compound & space group & functional & result \\
\hline
LaPd2InGa2 & P-3m1 & DFT-r2SCAN & reflectance (450 nm) 40 %; reflectance (550 nm) 51 %; reflectance (633 nm) 55 %; reflectance (650 nm) 56 % \\
MgHfNb2N4 & P2/m & DFT-r2SCAN & interband ε2 (0.5 eV) 35; interband ε2 (0.75 eV) 35; interband ε2 (1 eV) 12; interband ε2 (1.25 eV) 5.8; interband ε2 (1.5 eV) 3.6; interband ε2 (2 eV) 6.9 \\
La2Cu4GaSi3 & P-4m2 & DFT-r2SCAN & formation energy -0.6 eV per atom \\
N2H3I3 & P21/m & r2SCAN+rVV10 shifted to the HSE06 gap & refractive index at 589 nm (at 37° from c) 2.59; refractive index at 589 nm (along b) 2.96; refractive index at 589 nm (at 29° from a) 3.04 \\
La2YHfN4 & P2/m & DFT-r2SCAN & bulk modulus 171 GPa \\
YRuPd2Ga4 & R-3m & DFT-r2SCAN & interband ε2 (3 eV) 14; interband ε2 (5 eV) 8.7 \\
Sr2Ag2Sn3 & C2/m & DFT-r2SCAN & field gradient Vzz (Sr) 1.96 ×10²¹ V/m²; field gradient's asymmetry (Sr) 0.41; quadrupole coupling size (Sr) 14.4 MHz; highest NQR line (Sr) 2.37 MHz; field gradient Vzz (Ag) -2.84 ×10²¹ V/m²; field gradient's asymmetry (Ag) 0.23 \\
C17H17NO & P21 & DFT-HSE06 & computed least direct gap 3.69 eV; computed band gap with spin-orbit coupling 3.69 eV \\